DFT results

formula  symmetry  method  cell volume per atom [Å3/atom]
Mg2Ni7P4  Pmn2_1, No. 31  r2SCAN  12.4
Co2NiZnN  P4/mmm  r2SCAN  10.4
Y2PdPt3In2  P3m1  r2SCAN  20.2
C13H17NO2S  P-1, No. 2  r2SCAN+rVV10  9.0